Simulation summary

According to vdW-DF2, HfZrN$_2$ (P-6m2, #187) (starting from the P-6m2 structure) (remark: doubtful: it includes the strain energy of another functional's geometry) has an E$_f$ of -1.79 eV per atom.